1. CaAgPb [#62]: r2SCAN meta-GGA volumetric mass density 7.60 g/cc, decomposition energy (negative if stable) 21 meV per atom, cohesion energy 3.04 eV/atom, DOS at EF 0.38 per eV per atom
2. K3V5Se10 [#1]: DFT (PBE) max. atomic moment 1.60 μ_B, μ0M 0.20 T, E(lowest non-FM order) − E(FM) 0.2 meV per magnetic atom
3. europium oxide chloride [#166]: r2SCAN meta-GGA volumetric mass density 5.37 g/cc, decomposition energy (negative if stable) 28 meV per atom, cohesion energy 4.97 eV/atom; vs measured: EuOCl (P4/nmm): density = 6.42 g/cm³
4. palladium difluoride [#2]: r2SCAN meta-GGA calculated band gap 1.1 eV